First-principles data

Crystal; Space group; System; Method; Remark; Result; measured
LaCoTeO₆; #149; -; DFT (r2SCAN); -; "shear elastic modulus 62 GPa; tensile modulus 165 GPa"; -
Ca2WO5; P21; temperature: 300; r²SCAN+U; -; "lattice thermal conductivity along the most conductive direction at 300 K (BTE, r2SCAN+U) 2.85 W/(m·K); average κ_L at 300 K without isotope scattering (r2SCAN+U, phonon BTE) 2.49 W/(m·K); r2SCAN+U BTE 4ph share of heat-carrying phonon scattering at T = 300 K 9.8 %; MFP above which phonons contribute half of κ_L at 300 K from the Boltzmann transport equation with r²SCAN+U 16.3 nm; a-axis lattice thermal conductivity κ_lat at 300 K (r2SCAN+U, phonon BTE) 2.83 W/(m·K); r2SCAN+U phonon thermal conductivity in the b direction at 300 K from the Boltzmann transport equation 2.46 W/(m·K)"; -
MoO₃ (molybdenum trioxide); #33; wavelength: 193; HSE06 with independent particles, at long wavelengths; -; "static refractive index (HSE06, independent-particle approximation) 2.27; HSE06 independent-particle birefringence in the long-wavelength limit 0.192"; MoO3 (Pnma): refractive index 2.3
K₄AgAu; #97; (1 1 2) face; DFT (PBEsol); -; surface formation energy 0.11 J/m^2; -
Li₂PdSn; #216; -; r²SCAN+rVV10; -; magnetic moment per atom 0.00 μB per atom; -
Cs₅Ag₂PO₄; #111; -; DFT (r2SCAN); -; ΔH_f -1.44 eV/atom; -
Ba₁₂Rh₅Ag; #12; -; r²SCAN+rVV10; -; volume per atom 42.6 Å3/atom; -
Th₅SnO₁₂; #29; -; G0W0 with the Wannier-Mott model (from r²SCAN); with the binding by the Wannier-Mott model; energy of the lowest-lying direct excitonic state at the G₀W₀+BSE level 4.32 eV; -
LuNiC2; Amm2; -; DFT (r2SCAN); -; magnetic moment per atom 0.00 μB per atom; -
Ta₅AlGe₂; #140; wavelength: 1240, thickness: 10; r²SCAN, for the best-conducting or the mean polarisation; above a zero of ε1 at 0.29 eV that is too damped to count; lowest plasmon energy (best-conducting or mean polarization) 20.38 eV; -
InSCl; #156; -; r²SCAN+rVV10; -; ΔH_f -0.99 eV/atom; -
NaInSe2; R-3m; -; hybrid DFT (HSE06); -; calculated electronic band gap 1.83 eV; -
NaBi₄Mg₂O₄F₉; #36; -; HSEsol; -; "calculated minimum direct energy gap 4.42 eV; mass density 7.39 g/cc; decomposition energy (negative if stable) -2 meV/atom"; -
HBO₂ (metaboric acid); #9; (1 5 0) face; DFT (r2SCAN); -; surface formation energy 0.37 J/m^2; -
Y₃CO; #70; -; isotropic Eliashberg theory in PBEsol; -; superconducting transition temperature from isotropic Eliashberg theory 0.0 K; -
Pd4ZnAl3; P4/mmm; -; r²SCAN, for the best-conducting or the mean polarisation; above a zero of ε1 at 2.66 eV that is too damped to count; lowest plasmon energy (best-conducting or mean polarization) 17.23 eV; -